DFT results

amorphous InGaZnO4 with a low mass density of 5.53 g cm⁻³, O atom (bonded to 2 In, 1 Ga and 1 Zn; 3.04 Å from the defect) at interstitial H (charge -1; as H on metal; nearest metals In at 1.8 Å, In at 2.3 Å, Ga at 3.2 Å, Zn at 3.5 Å and Ga at 3.5 Å) by DFT-r2SCAN (remark: not checked against measurements; a learned potential made the glass; usually not the lowest form at this charge; without the cell's charged background, about 0.2 eV higher per unit of positive charge; with the core hole its sign may differ) -> initial-state O 1s binding energy relative to the average for oxygen in the defect-free film 0.01 eV, initial-state ΔBE(O 1s) vs. the same atom without the defect -0.04 eV